Computed values

| formula | space group | case | theory | remark | result |
|---|---|---|---|---|---|
| Mg₂SnSiAs₄ | I4̄ | - | PBEsol | - | hole mass (harmonic mean over directions) 0.219 m_e |
| CsGeCl₃ | Pm3̄m | lattice parameters set to CsGeBr₃ values | r2SCAN | - | hole mass (harmonic mean over directions) 0.176 m_e |
| W₂Mo₂S₃Se₅ | Pm | - | LDA | - | hole mass (harmonic mean over directions) 0.854 m_e |
| Ga₄TeSe₂S | P3m1 | - | PBE+D3(BJ) | - | hole mass (harmonic mean over directions) 0.339 m_e |
| LuBiAl2O6 | R32 | - | PBE | - | hole mass (harmonic mean over directions) 1.221 m_e |
| PbGe₃Si₂N₈ | Pm | [010] axis strained uniaxially by -3.6% | PBE | doubtful | hole mass (harmonic mean over directions) 1.553 m_e; energy relative to the unstrained cell 18.76 meV/atom |
| Y3CF5 | P-62m | at 6 GPa | GLLB-SC | - | hole mass (harmonic mean over directions) 0.789 m_e |
| SbAlNP | R3m | - | r2SCAN | doubtful: the gap is so narrow that the bands may be inverted | hole mass (harmonic mean over directions) 0.282 m_e |